We ran r2SCAN+rVV10 on a free-standing (111) slab of polar orthorhombic (Pca21) Hf0.5Zr0.5O2 with 5 cation layers (polar axis c, Hf and Zr in alternate planes, at +3% biaxial strain, with 1 × (OH⁻ added on the positive face and H⁺ added on the negative face) per 48 Å² cell) (remark: not checked against measurements) and found that its average M–O_2c bond length on the positive polar face is 2.02 Å, its mean net Bader charge of O coordinated to 2 metal atoms at the positive polar face is -1.29 e, its average M–O_3c bond length on the positive polar face is 2.16 Å, its mean net Bader charge of O coordinated to 3 metal atoms at the positive polar face is -1.33 e, its average M–O_4c bond length on the positive polar face is 2.19 Å and its mean net Bader charge of O coordinated to 4 metal atoms at the positive polar face is -1.34 e. When a free-standing (010) slab of polar orthorhombic (Pca21) ZrO2 with 7 cation layers (polar axis: c, adsorbates: none) is calculated with r2SCAN+rVV10 (remark: not checked against measurements), the average bond length of 2-fold coordinated O at the surface with the higher vacuum level is 2.05 Å, the mean atoms-in-molecules (AIM) charge per O atom bonded to 2 cations at the face whose vacuum level lies higher is -1.27 e, the average bond length of 3-fold coordinated O at the surface with the higher vacuum level is 2.12 Å and the mean atoms-in-molecules (AIM) charge per O atom bonded to 3 cations at the face whose vacuum level lies higher is -1.34 e.